Calculated properties

* gas-phase dissociative electron attachment e⁻ + c-C4F7 → c-C4F6⁻ + F, parent molecule: heptafluorocyclobutyl radical: r²SCAN-D4//ωB97X-D3(BJ) (remark: not checked against measurements) thermochemical threshold at 0 K 1.75 eV
* gas-phase dissociative electron attachment e⁻ + HNEt2 → NHEt⁻ + C2H5, parent molecule: diethylamine: ωB97M-V//ωB97X-D3(BJ) (remark: not checked against measurements) thermochemical threshold at 0 K 2.91 eV
* the gas-phase dissociative ionization e⁻ + CrS3 → CrS2⁺ (rearranged) + S + 2 e⁻: B2GP-PLYP-D3(BJ)//ωB97X-D3(BJ) (remark: not checked against measurements) thermochemical threshold at 0 K 9.86 eV
* gas-phase dissociative ionization e⁻ + CF2=C=CF2 → C3F3⁺ + F + 2 e⁻, parent molecule: tetrafluoroallene: CCSD(T)//ωB97X-D3(BJ) thermochemical threshold at 0 K 13.18 eV
* electron-attachment-induced fragmentation of vapor-phase CHClBr2 into CHClBr⁻ and neutral Br: B2GP-PLYP-D3(BJ)//ωB97X-D3(BJ) (remark: not checked against measurements) thermochemical threshold at 0 K 1.01 eV
* the gas-phase dissociative ionization e⁻ + Ta(NtBu)Cl → Ta(NtBu)⁺ + Cl + 2 e⁻: r²SCAN-D4//ωB97X-D3(BJ) (remark: not checked against measurements; a ground state's spin is unsure) thermochemical threshold at 0 K 11.46 eV
* gas-phase dissociative electron attachment e⁻ + Se(OH)(OEt) → Se(OEt)⁻ + OH: CCSD(T)//ωB97X-D3(BJ) (remark: not checked against measurements) thermochemical threshold at 0 K 1.03 eV
* gas-phase ion-pair formation e⁻ + Fe(acac)2 → Fe(acac)⁺ + acac⁻ + e⁻, acac: acetylacetonato: ωB97M-V//ωB97X-D3(BJ) (remark: not checked against measurements) thermochemical threshold at 0 K 8.27 eV
* gas-phase negative ion formation via e⁻ + CClBr2I → CClBr2 + I⁻: r²SCAN-D4//ωB97X-D3(BJ) (remark: not checked against measurements) thermochemical threshold at 0 K -1.57 eV
* gas-phase ion-pair formation e⁻ + SiEtF → SiEt⁺ + F⁻ + e⁻: r²SCAN-D4//ωB97X-D3(BJ) (remark: not checked against measurements) thermochemical threshold at 0 K 9.77 eV
* the gas-phase dissociative electron attachment e⁻ + GeI3 → GeI2⁻ + I: r²SCAN-D4//ωB97X-D3(BJ) (remark: not checked against measurements) thermochemical threshold at 0 K -0.70 eV
* gas-phase dissociative ionization e⁻ + SnCl3(acac) → SnCl2(acac) + Cl⁺ + 2 e⁻, acac: acetylacetonato: PBE0-D3(BJ)//ωB97X-D3(BJ) (remark: not checked against measurements) thermochemical threshold at 0 K 16.39 eV